First-principles data

We ran r²SCAN on tetragonal Al4V2Zr (#139) and found that its plasma frequency is 1.95 eV, its rms Fermi velocity is 3.14 ×10⁵ m/s, its resistivity times mean free path is 43.2 ×10⁻¹⁶ Ω m², its lowest plasma frequency is 1.51 eV, its highest plasma frequency is 2.14 eV and its resistivity times mean free path along best axis is 35.4 ×10⁻¹⁶ Ω m².

We ran r²SCAN on orthorhombic AlTa4C2 (#63) and found that its plasma frequency is 3.37 eV, its rms Fermi velocity is 4.21 ×10⁵ m/s, its resistivity times mean free path is 20.2 ×10⁻¹⁶ Ω m², its lowest plasma frequency is 2.52 eV, its highest plasma frequency is 4.34 eV and its resistivity times mean free path along best axis is 12.2 ×10⁻¹⁶ Ω m².

When hexagonal IrFe3 (#194) is calculated with r²SCAN, the plasma frequency is 3.13 eV, the rms Fermi velocity is 2.52 ×10⁵ m/s, the resistivity times mean free path is 13.5 ×10⁻¹⁶ Ω m², the lowest plasma frequency is 2.94 eV, the highest plasma frequency is 3.49 eV and the resistivity times mean free path along best axis is 12.1 ×10⁻¹⁶ Ω m².

When Sr2Pt3AuSn4 (P-4m2) is calculated with r²SCAN, the plasma frequency is 4.60 eV, the rms Fermi velocity is 6.89 ×10⁵ m/s, the resistivity times mean free path is 16.8 ×10⁻¹⁶ Ω m², the lowest plasma frequency is 3.19 eV, the highest plasma frequency is 5.16 eV and the resistivity times mean free path along best axis is 12.9 ×10⁻¹⁶ Ω m².

We ran r²SCAN on hexagonal Yb (#194) and found that its plasma frequency is 2.38 eV, its rms Fermi velocity is 2.62 ×10⁵ m/s, its resistivity times mean free path is 24.8 ×10⁻¹⁶ Ω m², its lowest plasma frequency is 2.33 eV, its highest plasma frequency is 2.47 eV and its resistivity times mean free path along best axis is 20.5 ×10⁻¹⁶ Ω m².

When Mg3Al13 (Amm2) is calculated with r²SCAN, the plasma frequency is 8.59 eV, the rms Fermi velocity is 11.5 ×10⁵ m/s, the resistivity times mean free path is 8.24 ×10⁻¹⁶ Ω m², the lowest plasma frequency is 8.48 eV, the highest plasma frequency is 8.65 eV and the resistivity times mean free path along best axis is 8.10 ×10⁻¹⁶ Ω m².

When ZrVAs (P21/m) is calculated with r²SCAN, the plasma frequency is 1.22 eV, the rms Fermi velocity is 2.12 ×10⁵ m/s, the resistivity times mean free path is 73.6 ×10⁻¹⁶ Ω m², the lowest plasma frequency is 1.09 eV, the highest plasma frequency is 1.32 eV and the resistivity times mean free path along best axis is 60.1 ×10⁻¹⁶ Ω m².

When Na6AgBr8 (Fm-3m) is calculated with r2SCAN+rVV10, the plasma frequency is 0.74 eV, the rms Fermi velocity is 1.17 ×10⁵ m/s, the resistivity times mean free path is 118 ×10⁻¹⁶ Ω m² and the spin polarisation of current is -100 %.